Calculated properties

Calculations on a surface Ni atom (bonded to 6 Al and 3 Ni, and to C of the adsorbate; level with the adsorbate-free surface's top heavy atom; one of 2 alike) beside intact adsorbed CF on bare, unpassivated (110) NiAl (1.08 nm⁻² coverage) with r2SCAN+rVV10 (remark: at best metastable, as a reacted form is lower) yield a shortest bond length Ni-Al of 2.41 Å, a longest bond length Ni-Al of 2.63 Å, a shortest bond length Ni-Ni of 2.66 Å, a longest bond length Ni-Ni of 2.90 Å and a bond length Ni-C (to the adsorbate) of 1.90 Å.

Calculations on CHNH2* dissociation to NH2* + CH* on CoSi2(111)-Si with RPBE//rev-vdW-DF2 yield an activation barrier from the adsorbed reactant of 0.83 eV.

With optB88-vdW on rev-vdW-DF2 geometries, we obtain for an ordered monolayer of the alcohol C12H26O (R-OH → RO* + H*, R = dodecyl, H* on a surface anion) on clean monoclinic HfO2(001) (coverage 3.79 molecules nm⁻², 1 per surface cell) (remark: this kind of calculation missed its lab check; such changes were mostly too negative) a change in work function on coating (the step in the vacuum level, with no band bending) of -1.54 eV.

With rev-vdW-DF2, we obtain for the elementary step CH3C(O)O* + O* → CH2C(O)O* + OH* on Ir(111) (remark: this method missed its lab check) an activation barrier from the separately adsorbed reactants of 1.75 eV.

With HSE06 on r2SCAN+rVV10 geometries, we obtain for HfO2 in the centrosymmetric orthorhombic Pbcn structure with aluminum and gadolinium substituting for 3.12% and 3.12% of the cations, respectively, and charge-balancing vacancies at 1.56% of the oxygen positions (zero stress, one Hf30AlGdO63 special quasirandom structure (SQS)) (remark: not checked against measurements; 4f levels left out) a highest filled level relative to the polar Pca21 phase's (aligned at the anions) of -0.31 eV and a lowest empty level relative to the polar Pca21 phase's (aligned at the anions) of 0.07 eV.

Calculations on one Co atom on free-standing monolayer 1T-HfS2 with one S vacancy in the upper face with HSE06+rVV10 on r2SCAN+rVV10 geometries (remark: not checked against measurements) yield a barrier to pass through the sheet from where it lands (from above) of 1.81 eV and a barrier to pass through the sheet from where it lands (from below) of 1.72 eV.

With r2SCAN+rVV10, we obtain for polar orthorhombic (Pca21) ZrO2 with In on 6.25% of the cation sites and compensating vacancies on 1.56% of the O sites ((111) film at 0% biaxial strain, one quasi-random Zr30In2O63 cell, single domain, axis 1 the long one and 3 along the polarization as counted from fluorite) a clamped-ion piezoelectric constant e33 of 0.61 C/m², an internal-strain part of the piezoelectric constant e33 of -2.02 C/m² and a clamped-ion elastic constant C33 of 421 GPa.

With rev-vdW-DF2//r2SCAN+rVV10, we obtain for the reaction Mg* + 2 Cl* + CF3COOH(g) → Mg vacancy + MgCl(CF3COO)(g) + HCl(g) at a top Mg atom (originally bonded to 5 Cl) on (10-14) surface of MgCl2 (surface area of 1.56 nm² per cell) (remark: r2SCAN+rVV10 missed its lab check on which materials etch) an overall reaction energy per atom removed of 2.84 eV.

Calculations on an In atom (bonded to 6 O; to 5 O without the defect; 2.23 Å from the defect) at an O vacancy (charge +2; the missing O was bonded to 2 In and 2 Zn; nearest metals Zn at 1.9 Å, In at 2.2 Å, In at 2.3 Å, Zn at 2.6 Å and Ga at 3.2 Å) in amorphous 5:1:6 indium-gallium-zinc oxide with DFT-r2SCAN (remark: not checked against measurements; a learned potential made the glass; without the cell's charged background, about 0.2 eV higher per unit of positive charge; with the core hole its sign may differ) yield an initial-state In 1s binding-energy shift (relative to its element's mean in the defect-free film) of 0.14 eV and an initial-state In 1s binding-energy shift (relative to the same atom without the defect) of 0.30 eV.

With r2SCAN on HSE06 geometries, we obtain for the (Fe_Ga + H_i) complex in gallium nitride (GaN) (charge 0, spin 2, about Cs symmetry, nucleus: Fe with 1 H at 1.87 Å and 3 N at 1.93 to 1.94 Å, part of the defect and with the most spin) a net spin on the atom (in its Voronoi cell) of 3.472 electrons.

Calculations on tetragonal SnO2 (P42/mnm) doped with 8.6×10²⁰ cm⁻³ F (1.56% of the O sites) (periodic neutral impurities, r2SCAN lattice of the undoped host, spin-orbit coupling neglected) with DFT-r2SCAN (remark: not checked against measurements) yield a Fermi level above the conduction band edge (undoped host with as many electrons in jellium) of 1.117 eV.

Calculations on a V_O center in cubic yttrium oxide [Ia-3, #206] (overall spin moment 0 μB when the defect charge is 0, 1 μB when it is -1) with DFT-HSE06 (remark: the host also self-traps holes; such energies were too low in their lab check) yield a vertical emission energy if radiative (hole capture at charge -1) of 4.58 eV.